When a surface Ir atom (bonded to 9 Ir, and to O of the adsorbate; level with the adsorbate-free surface's top heavy atom) beside intact adsorbed H2O2 on pristine Ir(111) (surface coverage 0.98 nm⁻²) is calculated with r²SCAN ΔSCF on r²SCAN+rVV10 geometries (remark: at best metastable, as a reacted form is lower), the core-level Ir 4f7/2 binding energy (from the Fermi level, calibrated to one measured line) is 60.66 eV, the core-level Ir 4f7/2 binding-energy shift (relative to the substrate's own line) is -0.15 eV, the initial-state part of the Ir 4f7/2 shift (relative to the substrate's own line) is -0.17 eV and the final-state (screening) part of the Ir 4f7/2 shift (relative to the substrate's own line) is 0.02 eV.